Task: estimate the MEAM (force field) result for PdNi6 [R-3].
Answer: elastic constant C44 68.54 GPa

Task: estimate the SevenNet-0 (machine-learned potential) result for CuScGaC2 [P-4m2].
Answer: elastic constant C44 36.41 GPa and Poisson's ratio (Hill average) 0.378